## Cl6 In1 Lu1 Tl2 [R3]
DFT (PBEsol) results
remark: without LO-TO splitting
maximum zone-center phonon frequency (no LO-TO splitting): 264 cm-1

## BaPbBiTaO6 [Cm]
DFT-LDA results
mean atomic volume: 15 Å3/atom

## TaNb6In [Pm-3]
MS2 results
theoretical band gap Eg: 0.0 eV

## HfTaCu [P4/nmm]
r2SCAN meta-GGA results
remark: doubtful
Drude plasma energy ħω_p along the c axis: 2.663 eV

## Ga1 In3 N4 [P-4m2]
HISS results
theoretical minimum direct band gap: 1.563 eV

## C6 Si2 V1 W3 [P3m1], under 2.5 GPa
r2SCAN meta-GGA results
change in cell volume: -1.058 %

## TaNb5 [Cmmm]
rev-vdW-DF2 results
DOS within ~0.2 eV of EF: 1.437 states/eV per atom

## Br2 I2 In2 Pb1 [C2/m]
SevenNet-l3i5 (machine-learned potential) results
E_form: -0.8 eV atom⁻¹